With TASK on r2SCAN+rVV10 geometries, we obtain for a short-circuited Ir(111)/Hf₀.₅Zr₀.₅O₂(111)/Ir(111) capacitor with the film in the ferroelectric Pca2_1 phase (6 cation planes thick, ordered alloy, fcc Ir strained to fit the film, abrupt single-domain model, polarization counted from cubic fluorite, with 1/2 N added for each outermost cation at its top interface, polarized toward the top interface) (remark: not checked against measurements) a change in the top electron barrier on going from the stoichiometric to the off-stoichiometric interface of 0.03 eV.
Calculations on a short-circuited RuO₂(100)/Hf₀.₅Zr₀.₅O₂(001)/RuO₂(100) capacitor with a polar Pca2_1 film and O-terminated electrodes (8 cation planes thick, ordered alloy, rutile RuO2 strained to fit the film, abrupt single-domain model, polarization counted from cubic fluorite, with 1/2 O removed for each outermost cation at its top interface, polarized away from the top interface) with TASK on r2SCAN+rVV10 geometries (remark: not checked against measurements; sensitive to spin; sensitive to spin in the reference capacitor; the reference film became distorted at an interface) yield a change in the top electron barrier on going from the stoichiometric to the off-stoichiometric interface of -1.74 eV.
Calculations on the short-circuited W(110)/Pca2_1-ZrO₂(001)/W(110) heterostructure (8 cation planes thick, bcc W strained to fit the film, abrupt single-domain model, polarization counted from cubic fluorite, with 1 O added for each outermost cation at its top interface, polarized toward the top interface) with RPBE on r2SCAN+rVV10 geometries (remark: not checked against measurements) yield a change in the top electron barrier on going from the stoichiometric to the off-stoichiometric interface of -0.58 eV.
Calculations on a short-circuited TiN(111)/Al₀.₆₇Sc₀.₃₃N(0001)/TiN(111) capacitor with a wurtzite film and Ti-terminated electrodes (8 cation planes thick, ordered alloy with zigzag chains of the rarer cation, rock-salt TiN strained to fit the film, abrupt single-domain model, with Al in place of all the outermost cations at its top interface, polarized toward the top interface) with PBEsol on r2SCAN+rVV10 geometries (remark: not checked against measurements; the electrode is strained by up to 5.6%) yield a change in the top electron barrier on going from the stoichiometric to the off-stoichiometric interface of -0.12 eV.